r2SCAN + T-matrix and Boltzmann transport predicts that As replacing O (AsO) in IGZO in R3m (ordered model, neutral defect with 1 unpaired electron, O site with 1 Ga and 3 Zn nearest neighbors, defect density 1e20 cm⁻³) (remark: this method missed its lab check; leaves out scattering by the defect's spin or reorientation; the real, disordered material conducts heat much less well) has a lattice thermal conductivity perpendicular to the c axis at 300 K of 15.4 W/(m K) and a κph(300 K) along c of 10.2 W/(m K).
PBEsol (partly with r2SCAN force constants) + T-matrix and Boltzmann transport predicts that Cl replacing O (ClO) in α-gallium sesquioxide (+1 charge state, excluding phonon scattering by free carriers, isotropic average) (remark: the same calculation in r2SCAN missed its lab check on dopants that give free carriers; the defect's scattering is probably a little low) has a lattice heat conductivity for 1 × 10¹⁷ defects per cubic centimetre at 300 K of 15.2 W/(m K), a phonon heat conductivity for 1 × 10¹⁸ defects per cubic centimetre at 300 K of 15.2 W/(m K), a κL at 300 K with 1 × 10¹⁹ defects/cm³ of 15.1 W/(m K), a lattice thermal conductivity at 300 K for a defect concentration of 1 × 10²⁰ cm⁻³ of 13.9 W/(m K) and a lattice thermal conductivity κL (300 K, 1e21 defects/cm³) of 9.29 W/(m K).